DFT results

Compound; Symmetry; Case; Theory; Mn Bader charge [e]; Magnetic moment on the Mn atom [Bohr magnetons]; Relaxation volume ΔV_rel [Å^3]; Nearest Mn–N separation [Å]
TiTaN2; #141; Mn_Ta center, alloy with ordered site occupancies; r2SCAN meta-GGA; 1.27; 3.87; 0.4; 2.17